Computed values

Crystal	Space group	Case	Functional	Remark	Result
F_Se in free-standing monolayer 2H-WSe2 under 4% biaxial tensile strain	-	-	rev-vdW-DF2	a lower bound, as the guest's own compounds aren't counted; not checked against measurements	neutral defect formation energy (W-rich, F from F2 gas) -0.88 eV; neutral defect formation energy (Se-rich, F from F2 gas) -0.20 eV
HfZrO4	Pc	La on Hf's site next to Sc on Hf's site, polar orthorhombic phase, Hf and Zr in alternate (001) planes, charge -1, spin 1/2, about C1 symmetry, nucleus: Zr with 7 O at 2.02 to 2.29 Å, 2.09 Å from the atom with the most spin	r2SCAN on HSE06 geometries	this charge is never the stable one; the isotropic part is numerically unsure by about 3 MHz; the isotropic part lacks core polarization; in a test radical the isotropic part was over 25% off the all-electron value	⁹¹Zr isotropic hyperfine coupling constant 12.7 MHz